hexagonal Co (P6₃/mmc, No. 194), (0001) equi-biaxial tensile straining with free Poisson relaxation perpendicular to the plane by DFT-PBEsol → d(Co–Co) of the most stretched bond at a biaxial strain of 10% 2.703 Å, d(Co–Co) of the most stretched bond at a biaxial strain of 12% 2.752 Å, d(Co–Co) of the most stretched bond at a biaxial strain of 14% 2.801 Å, d(Co–Co) of the most stretched bond at a biaxial strain of 16% 2.850 Å